Calculated properties

crystal & symmetry & method & reflectance (λ = 450 nm) [%] & reflectance (λ = 550 nm) [%] & reflectance (λ = 633 nm) [%] & reflectance (λ = 650 nm) [%] \\
\hline
orthorhombic CuMg$_4$Ca & Pmma & DFT-r2SCAN & 80 & 80 & 79 & 78 \\
tetragonal Th$_5$PSe$_4$ & I4/mmm & r²SCAN+rVV10 & 18 & 57 & 71 & 73 \\
Heusler SnCrRu$_2$ & - & DFT-r2SCAN & 58 & 59 & 59 & 58 \\
tetragonal AgPt$_3$Ca$_2$Ge$_4$ & P$\bar{4}$m2 & DFT-r2SCAN & 46 & 60 & 67 & 68 \\
CaRh6Sn3Si & P-6m2 & DFT-r2SCAN & 51 & 53 & 54 & 55 \\
tetragonal trizinc diantimonide (Zn$_3$Sb$_2$) & P$\bar{4}$2$_1$m & DFT-r2SCAN & 54 & 51 & 49 & 48 \\
monoclinic InSc$_6$P$_2$S$_3$ & C2/m & DFT-r2SCAN & 34 & 39 & 44 & 44 \\
tetragonal PtPdSr$_4$ & I4$_1$/amd & DFT-r2SCAN & 40 & 73 & 69 & 67 \\